Q: What does r2SCAN give for a Ga atom (neighbours O at 1.79, 1.82, 1.83 and 1.85 Å; nearest metal Ga at 2.91 Å; 4.41 Å from the defect) at an O vacancy holding one H (charge 0; as H on metal; the missing O was bonded to 2 In and 1 Ga; nearest metals Ga at 1.8 Å, In at 2.3 Å, Zn at 2.9 Å, In at 3.0 Å and Ga at 3.1 Å) in a-InGaZnO₄ at a low density of 4.75 g/cm³ (remark: a learned potential made the glass; this form is never the stable one in HSE06)?
A: The net s spin on the atom (in its PAW sphere) is 0.004 electrons, the net p spin on the atom (in its PAW sphere) is 0.005 electrons and the net d spin on the atom (in its PAW sphere) is 0.001 electrons.

Task: estimate the RPBE//r²SCAN+rVV10 result for the etch step (*Ge)(*Si)GeF2 + HF(g) → (*Ge)GeF3 + *SiH (HF breaking the Ge-Si back bond; once the site has reacted with 1 F2) on dimerized Si₀.₅Ge₀.₅(100)-(2×1) with all dimer atoms singly capped by fluorine (at the Ge that loses its 2.40 Å bond, starting from F at 1.72 and 1.78 Å, Si at 2.40 Å and Ge at 2.43 Å, 1.22 nm² surface cell) (remark: r2SCAN+rVV10 missed its lab check on barriers; one random arrangement of the alloy).
Answer: activation barrier (from the adsorbed state) 1.78 eV, transition-state energy (relative to the separated reactants) 1.76 eV and reverse barrier 1.62 eV

Task: estimate the r2SCAN result for an H atom (of a hydroxyl; nearest O at 0.984 and 1.55 Å; its O has Ga at 1.92 Å (which has 5 O), Zn at 2.17 Å (5 O), Zn at 2.31 Å (5 O)) at interstitial H (charge -1; as a hydroxyl; nearest metals Ga at 2.5 Å, Zn at 2.5 Å, Ga at 2.5 Å, Ga at 2.5 Å and Ga at 2.7 Å) in amorphous 1:4:1 indium-gallium-zinc oxide (remark: such values missed their lab check, which had only other elements; a learned potential made the glass; metals trap two of the electrons, and in HSE06 such forms are almost never as stable as charge +1; includes a lasting rearrangement of the glass).
Answer: quadrupole coupling C_Q of ²H 0.217 MHz and field-gradient asymmetry η 0.04

Q: What does r2SCAN give for a Ga atom (with a share of the trapped electrons; neighbours O at 1.89, 2.05 and 2.08 Å; H at 2.08 Å; nearest metal Ga at 2.77 Å; 1.44 Å from the defect) at an O vacancy holding one H (charge -1; as H on metal; the missing O was bonded to 4 Ga; nearest metals Ga at 1.4 Å, Ga at 1.8 Å, Ga at 2.3 Å, Ga at 2.5 Å and Ga at 3.3 Å) in a-InGaO (In:Ga = 1:5) (remark: not checked against measurements; a learned potential made the glass; it may ionize in a larger cell; metals trap two of the electrons, and in HSE06 such forms are almost never as stable as charge +1; without the cell's charged background, about 0.2 eV higher per unit of positive charge; with the core hole its sign may differ)?
A: The initial-state Ga 1s binding-energy shift (relative to its element's mean in the defect-free film) is -0.06 eV and the initial-state Ga 1s binding-energy shift (relative to the same atom without the defect) is -0.25 eV.

Q: What does r²SCAN+rVV10 on rescaled r²SCAN geometries give for N trapped at a vacancy of Ni in Ni3Al (Pm-3m) (N next to 5 Ni, including the vacancy's formation, N taken from N2 gas, removed Ni referred to the pure element) (remark: not checked against measurements; run without spin, though r2SCAN would give the crystal moments)?
A: The solution energy (without zero-point energy) is 0.93 eV and the solution energy (with zero-point energy from r2SCAN) is 0.97 eV.

Task: estimate the HSE06 result for a C vacancy near the interface of SiO₂ on the polar faces of 4H-SiC (model 3) (1.2 Å deep in 4H-SiC from interface 1, SiO₂ on the (0001) Si face, 4-fold Si-coordinated site) (remark: one site in one model; not converged with the cell's size; this method missed its lab check).
Answer: transition level above valence band of 4H-SiC (-1/-2) 2.87 eV, transition level below conduction band of 4H-SiC (-1/-2) 0.26 eV, transition level above valence band of amorphous SiO2 (-1/-2) 5.38 eV and transition level below conduction band of amorphous SiO2 (-1/-2) 2.09 eV

Task: estimate the r²SCAN+rVV10 result for the ligand transfer F* + AlH(CH3)2 → H* + AlF(CH3)2, which hands H to a top Zr atom (originally bonded to 5 F and 3 O) on fluorinated (1̄11) surface of monoclinic ZrO₂ with 18.0 F atoms per nm² (1.33 nm² supercell) (remark: the product has a lower form; the starting site has a lower form; the surface is metastable, as it has a lower form).
Answer: length of the new H-Zr bond in the product 2.06 Å

Q: What does r²SCAN+rVV10//rev-vdW-DF2 give for the reaction HCOOH* → HCOO* + H* on Rh(100) (remark: not checked against measurements)?
A: The reaction energy (each species adsorbed separately) is -0.82 eV.

Task: estimate the HSE06 result for the C_O-Hᵢ associate in beta-gallia (on O bonded to 3 Ga at 1.91 Å on average, magnetization 0 μB per cell at charge +1 and 1 μB per cell at charge 0, not the lowest-energy form at charge +1) (remark: a lower electronic state was found; one charge is never the lowest (negative U); such values missed their lab check).
Answer: relaxation energy (charge +1, from the geometry of charge 0) 2.57 eV

Task: estimate the r2SCAN result for a Ga atom (bonded to 4 O at 1.83 to 1.88 Å) (the 5th highest in coupling of 5 such) in amorphous 2:3:1 indium-gallium-zinc oxide (melt-quench model no. 3, without defects) (remark: such values missed their lab check; a learned potential made the glass).
Answer: quadrupole coupling C_Q of ⁷¹Ga -11.2 MHz and field-gradient asymmetry η 0.88

Q: What does PBEsol give for non-polar orthorhombic (Pbcn) HfO2 with La on 6.25% of the cation sites, compensating vacancies on 1.56% of the O sites and uncompensated vacancies on 3.12% of the O sites (stress-free, one quasi-random Hf30La2O61 cell) (remark: not checked against measurements; an electronic state is unsure)?
A: The energy relative to the polar Pca21 phase is 77.3 meV per formula unit.

Q: What does HSE06 on r²SCAN geometries give for an O atom (bonded to 2 In and 1 Ga; 3.72 Å from the defect) at an O vacancy holding one H (charge -1; as H on metal; the missing O was bonded to 2 In and 1 Ga; nearest metals Ga at 1.6 Å, In at 2.4 Å, In at 2.5 Å, Ga at 3.2 Å and Ga at 3.4 Å) in a-InGaO (In:Ga = 1:2) (remark: such values missed their lab check; a learned potential made the glass; metals trap two of the electrons, and in HSE06 such forms are almost never as stable as charge +1; includes a lasting rearrangement of the glass)?
A: The quadrupole coupling C_Q of ¹⁷O is 5.37 MHz.

Task: estimate the LC-ωPBE-D3(BJ)/SMD//B3LYP-D4 result for Ge–N bond cleavage in GeF₃-NHGe(OH)₃ (a cluster model of an oxidized germanium nitride surface) by OH⁻ in aqueous solution (plus 3 explicit H2O, etchant conc. 1 M, proceeding associatively) (remark: this method missed its lab check).
Answer: Gibbs energy of the reactant complex relative to the separated reactants (25 °C) -0.1 kJ/mol, Gibbs energy of the first intermediate relative to the separated reactants (adduct, 25 °C) -32.3 kJ/mol, Gibbs energy of the second intermediate relative to the separated reactants (adduct, 25 °C) -99.8 kJ/mol, Gibbs energy of the third intermediate relative to the separated reactants (adduct, 25 °C) -71.7 kJ/mol, Gibbs energy of the fourth transition state relative to the separated reactants (2 H transfers, 25 °C) -58.0 kJ/mol and Gibbs energy of the fourth intermediate relative to the separated reactants (adduct, 25 °C) -119.7 kJ/mol

Task: estimate the r²SCAN+rVV10//rev-vdW-DF2 result for the elementary step CCH₂CH₂CCCHCHC* → CCH₂CH₂C* + CCHCHC* on Ir(111) at an N precoverage of 3.9 nm⁻² (supercell area of 1.03 nm²) (remark: not checked against measurements).
Answer: reaction energy (each species adsorbed separately) -0.03 eV

Q: What does rev-vdW-DF2//r²SCAN+rVV10 give for the reaction O-H* + In(NMe2)3 → O-In(NMe2)2* + HNMe2 (first ligand exchange) on hydroxylated wz-ZnO(0001) with 5.6 bridging OH per nm² (1.08 nm² supercell) (remark: not checked against measurements; a more strongly bound state lies off this path; the polar slab has an unscreened field)?
A: The adsorption energy before reaction (negative if bound) is -2.57 eV.

Q: What does r²SCAN+rVV10 give for the etch step (*Ge)GeH2(OH) + H2O(g) → *GeH + GeH2(OH)2(g) (H2O breaking the last Ge-Ge back bond) on Ge(111):H (1 H per top Ge) (cell area 1.25 nm²) (remark: its k-points omit Γ, so the gap may be too wide)?
A: The lowest unoccupied level of the slab (after the step, with any gaseous product gone, relative to vacuum) is -3.20 eV.